Calculated properties

bare Ru(0001) versus methylated amorphous SiO₂ (a model of SiOCH), with 2.8 Si-CH₃ and 1.4 OH per nm², initial uptake of bis(cyclopentadienyl)ruthenium after the inhibitor acetic acid (100 Pa; a full layer wherever it stays), precursor pressure of 10 Pa by transition-state theory on optB88-vdW//r2SCAN+rVV10 (no better than guessing on published processes) (remark: r2SCAN+rVV10 missed its lab check on sticking probabilities; first steps on ideal surfaces, not a film's selectivity; one patch of a glass that a learned potential made; the slab may have a lower form; this approach missed its lab check on selectivity; uptake on Ru(0001) may be too low) => log10 of the uptake rate on Ru(0001) over that on SiOCH (150 °C) -46.2, log10 of the uptake rate on Ru(0001) over that on SiOCH (250 °C) -38.3, log10 of the uptake rate on Ru(0001) over that on SiOCH (350 °C) -32.7